First-principles data

Within r2SCAN with semicore states, an In atom (bonded to 5 O at 2.07 to 2.28 Å) in reduced-density amorphous InGaZnO4 (ρ = 5.53 g cm⁻³) (no defects, quench #8) (remark: such values missed their lab check, which had only other elements; a learned potential made the glass) is found to have a C_Q (e²qQ/h) of ¹¹⁵In of -271 MHz.